Computed values

orthorhombic ordered Hg0.25Mg0.5Zn0.25Te [Pmm2] by PBEsol → B_0 41 GPa
orthorhombic NiAu2CuSn2 [Immm] by SevenNet-l3i5 (machine-learned potential) → B_0 94 GPa
Ir2CoAl [P3m1] by r2SCAN (remark: doubtful) → B_0 246 GPa
Na4Ag2I5Cl [C2/m] by PBEsol → B_0 21 GPa
trigonal Tl2TaCl6 [P-3m1] by r2SCAN → B_0 16 GPa
Ba2MgAu [R3m] by PET-OMat-S (machine-learned potential) → B_0 11 GPa
tetragonal RuIrO4 [I41md] by SevenNet-0 (machine-learned potential) → B_0 238 GPa
rhombohedral Y5CN4 [R-3m] by r2SCAN → B_0 160 GPa
rhombohedral GaAl3P3Bi [R3m] by GFN1-xTB (tight binding) → B_0 57 GPa
orthorhombic TaNbSi [Fmmm] by PBEsol → B_0 215 GPa
monoclinic Y6As5Bi [C2/m] by MACE-MPA-0 (machine-learned potential) → B_0 71 GPa
monoclinic ordered MgGeP0.5Sb1.5 [C2] by PET-OMat-S (machine-learned potential) → B_0 43 GPa
YSc4 [I4/m] by PET-OMAD-S (machine-learned potential) → B_0 46 GPa
In3PAs2 [Imm2] by PET-MAD-S 1.6 (machine-learned potential) → B_0 58 GPa
rhombohedral Ti6Ni7 [R-3m] by PET-OMat-S (machine-learned potential) → B_0 156 GPa
La8AuZn2 [C2/m] by PET-OMAD-S (machine-learned potential) → B_0 39 GPa
BaRh6Si4 [P-6m2] by HSE06 → B_0 194 GPa
Nb5Sn [Cmmm] by MACE-MPA-0 (machine-learned potential) → B_0 179 GPa
orthorhombic Sc2NiPtSe7 [Imma] by PET-OMat-S (machine-learned potential) → B_0 83 GPa
cubic HfTiFeIr [F-43m] by PBEsol → B_0 204 GPa
tetragonal ScPt2Si2 [P4/nmm] by PET-OMat-S (machine-learned potential) → B_0 157 GPa
Ag12In2Sn [I4/m] by PET-OMat-S (machine-learned potential) → B_0 81 GPa
Mn2Rh3Sb [P-3m1] by r2SCAN → B_0 186 GPa
cubic Nb4SnSe8 [F-43m] by PET-OMAD-S (machine-learned potential) → B_0 63 GPa